1. TeO3 (space group R-3c), at 300 K: r²SCAN median free path (heat carriers) 100 nm, median speed (heat carriers) 4.9 km/s, median lifetime (heat carriers) 21 ps
2. Li2CaGeO4 (space group I-42m, No. 121): r²SCAN (remark: signs depend on the cell's orientation) piezoelectric stress coefficient (e14) -0.57 C/m², piezoelectric stress coefficient (e36) -1.67 C/m²
3. CaO2 (space group Pna21, No. 33): r²SCAN powder d 3.18 pm/V, largest d with pump and harmonic polarised alike 5.93 pm/V, Miller ratio 0.295 pm/V
4. CaSnO3 (space group Pnma): r²SCAN static dielectric constant 16 [experimental value: static permittivity = 14 (perovskite, ceramic, 293 K, at 1 MHz)]